r2SCAN predicts that an O atom (bonded to 2 In and 2 Ga; to 1 In and 2 Ga without the defect; 2.55 Å from the defect) at an O vacancy holding two H (charge 0; as two H on metals; the missing O was bonded to 2 In and 2 Ga; nearest metals Ga at 2.0 Å, Ga at 2.0 Å, In at 2.6 Å, In at 2.6 Å and Ga at 3.5 Å) in amorphous indium-gallium oxide (2:1 In:Ga) (remark: not checked against measurements; a learned potential made the glass; with the core hole its sign may differ) has an initial-state O 1s binding energy relative to the average for oxygen in the defect-free film of 0.45 eV and an initial-state contribution to the O 1s binding energy shift, referenced to the same atom with no defect present of 0.11 eV.

r2SCAN gives an O atom (bonded to 2 Ga; 2.64 Å from the defect) at an O vacancy with one H 2.6 Å away (charge -1; as H on metal; the missing O was bonded to 4 Ga; the metals nearest to the vacant site are Ga at 1.5 Å, Ga at 1.8 Å, Ga at 2.3 Å, Ga at 2.3 Å and Ga at 3.3 Å) in amorphous Ga$_2$O$_3$ (a-Ga$_2$O$_3$) (remark: not checked against measurements; a learned potential made the glass; metals trap two of the electrons; without the cell's charged background, about 0.2 eV higher per unit of positive charge; with the core hole its sign may differ) an initial-state O 1s binding energy relative to the average for oxygen in the defect-free film of -0.99 eV and an initial-state contribution to the O 1s binding energy shift, referenced to the same atom with no defect present of -0.52 eV.

r2SCAN gives an O atom (bonded to 1 Ga and 2 Zn; 2.85 Å from the defect) at an O vacancy holding one H (charge -1; as H on metal; the missing O was bonded to 4 Zn; nearest metals Zn at 1.8 Å, Zn at 1.8 Å, Zn at 2.0 Å, Zn at 2.2 Å and Ga at 3.1 Å) in amorphous Ga-Zn oxide (Ga:Zn = 1:2) (remark: not checked against measurements; a learned potential made the glass; it may ionize in a larger cell; metals trap two of the electrons, and in HSE06 such forms are almost never as stable as charge +1; without the cell's charged background, about 0.2 eV higher per unit of positive charge; with the core hole its sign may differ) an initial-state O 1s binding energy relative to the average for oxygen in the defect-free film of -0.56 eV and an initial-state contribution to the O 1s binding energy shift, referenced to the same atom with no defect present of -0.15 eV.

r2SCAN predicts that an O atom (bonded to 3 Ga; 3.23 Å from the defect) at interstitial H (charge -1; as a hydroxyl; nearest metals In at 2.5 Å, Ga at 2.6 Å, Ga at 2.6 Å, In at 3.0 Å and Ga at 3.2 Å) in amorphous indium-gallium oxide (1:5 In:Ga) (remark: not checked against measurements; a learned potential made the glass; metals trap two of the electrons, and in HSE06 such forms are almost never as stable as charge +1; without the cell's charged background, about 0.2 eV higher per unit of positive charge; with the core hole its sign may differ) has an initial-state O 1s binding energy relative to the average for oxygen in the defect-free film of -0.15 eV and an initial-state contribution to the O 1s binding energy shift, referenced to the same atom with no defect present of 0.05 eV.

r2SCAN gives an O atom (bonded to 2 In and 1 Ga; to 3 In and 1 Ga without the defect; 3.00 Å from the defect) at interstitial H (charge -1; as a hydroxyl; nearest metals Ga at 2.3 Å, Ga at 2.4 Å, In at 2.8 Å, In at 3.0 Å and In at 3.1 Å) in amorphous indium-gallium oxide (3:1 In:Ga) (remark: not checked against measurements; a learned potential made the glass; it may ionize in a larger cell; metals trap two of the electrons, and in HSE06 such forms are almost never as stable as charge +1; without the cell's charged background, about 0.2 eV higher per unit of positive charge; with the core hole its sign may differ) an initial-state O 1s binding energy relative to the average for oxygen in the defect-free film of -0.42 eV and an initial-state contribution to the O 1s binding energy shift, referenced to the same atom with no defect present of -0.17 eV.

r2SCAN gives an O atom (bonded to 2 In and 1 Ga; to 3 In and 1 Ga without the defect; 3.05 Å from the defect) at an O vacancy holding one H (charge +1; as H on metal; the missing O was bonded to 1 In and 2 Ga; nearest metals Ga at 1.9 Å, Ga at 2.2 Å, In at 2.8 Å, In at 3.4 Å and In at 3.5 Å) in non-crystalline In–Ga–Zn oxide with [In]:[Ga]:[Zn] = 3:1:1 (remark: not checked against measurements; a learned potential made the glass; without the cell's charged background, about 0.2 eV higher per unit of positive charge; with the core hole its sign may differ) an initial-state O 1s binding energy relative to the average for oxygen in the defect-free film of -0.10 eV and an initial-state contribution to the O 1s binding energy shift, referenced to the same atom with no defect present of 0.17 eV.

r2SCAN gives an O atom (bonded to 1 In, 1 Ga and 2 Zn; 3.10 Å from the defect) at interstitial H (charge +1; as a hydroxyl; nearest metals Ga at 2.2 Å, Ga at 2.4 Å, Zn at 2.5 Å, In at 3.0 Å and In at 3.0 Å) in amorphous In-Ga-Zn oxide (In:Ga:Zn = 3:2:1) (remark: not checked against measurements; a learned potential made the glass; without the cell's charged background, about 0.2 eV higher per unit of positive charge; with the core hole its sign may differ) an initial-state O 1s binding energy relative to the average for oxygen in the defect-free film of 0.58 eV and an initial-state contribution to the O 1s binding energy shift, referenced to the same atom with no defect present of 0.04 eV.

r2SCAN predicts that an O atom (bonded to 3 Ga; to 4 Ga without the defect; 1.37 Å from the defect) at an O vacancy with one H 3.9 Å away (charge +1; as H on metal; the missing O was bonded to 3 Ga; the metals nearest to the vacant site are Ga at 1.8 Å, Ga at 2.1 Å, Ga at 2.4 Å, Ga at 2.9 Å and Ga at 3.2 Å) in amorphous gallium-zinc oxide (5:1 Ga:Zn) (remark: not checked against measurements; a learned potential made the glass; without the cell's charged background, about 0.2 eV higher per unit of positive charge; with the core hole its sign may differ) has an initial-state O 1s binding energy relative to the average for oxygen in the defect-free film of 0.63 eV and an initial-state contribution to the O 1s binding energy shift, referenced to the same atom with no defect present of 0.80 eV.

r2SCAN gives an O atom (bonded to 1 Ga and 2 Zn; 3.76 Å from the defect) at an O vacancy (charge 0; the missing O was bonded to 1 Ga and 3 Zn; nearest metals Zn at 1.4 Å, Zn at 1.8 Å, Zn at 2.1 Å, Ga at 2.2 Å and Ga at 3.5 Å) in amorphous Ga-Zn oxide (Ga:Zn = 1:1) (remark: not checked against measurements; a learned potential made the glass; with the core hole its sign may differ) an initial-state O 1s binding energy relative to the average for oxygen in the defect-free film of -0.44 eV and an initial-state contribution to the O 1s binding energy shift, referenced to the same atom with no defect present of 0.03 eV.

r2SCAN predicts that an O atom (bonded to 2 In and 2 Zn; 2.98 Å from the defect) at interstitial H (charge -1; as a hydroxyl; nearest metals Zn at 2.3 Å, In at 2.5 Å, In at 2.7 Å, In at 2.8 Å and In at 2.9 Å) in amorphous In-Zn oxide (In:Zn = 2:1) (remark: not checked against measurements; a learned potential made the glass; it may ionize in a larger cell; metals trap two of the electrons, and in HSE06 such forms are almost never as stable as charge +1; without the cell's charged background, about 0.2 eV higher per unit of positive charge; with the core hole its sign may differ) has an initial-state O 1s binding energy relative to the average for oxygen in the defect-free film of -0.02 eV and an initial-state contribution to the O 1s binding energy shift, referenced to the same atom with no defect present of -0.32 eV.

r2SCAN predicts that an O atom (bonded to 2 Ga and 1 Zn; 3.15 Å from the defect) at an O vacancy holding one H (charge -1; as H on metal; the missing O was bonded to 4 Zn; nearest metals Zn at 1.6 Å, Zn at 1.8 Å, Zn at 1.8 Å, Zn at 2.3 Å and Zn at 3.1 Å) in non-crystalline In–Ga–Zn oxide with [In]:[Ga]:[Zn] = 1:3:6 (remark: not checked against measurements; a learned potential made the glass; metals trap two of the electrons, and in HSE06 such forms are almost never as stable as charge +1; without the cell's charged background, about 0.2 eV higher per unit of positive charge; with the core hole its sign may differ) has an initial-state O 1s binding energy relative to the average for oxygen in the defect-free film of -0.06 eV and an initial-state contribution to the O 1s binding energy shift, referenced to the same atom with no defect present of -0.34 eV.

r2SCAN predicts that an O atom (bonded to 2 In and 2 Zn; 3.28 Å from the defect) at interstitial H (charge +1; as a hydroxyl; nearest metals Zn at 2.4 Å, Zn at 2.4 Å, Zn at 2.5 Å, Zn at 2.6 Å and In at 2.6 Å) in amorphous In-Zn oxide (In:Zn = 1:2) (remark: not checked against measurements; a learned potential made the glass; without the cell's charged background, about 0.2 eV higher per unit of positive charge; with the core hole its sign may differ) has an initial-state O 1s binding energy relative to the average for oxygen in the defect-free film of -0.19 eV and an initial-state contribution to the O 1s binding energy shift, referenced to the same atom with no defect present of 0.03 eV.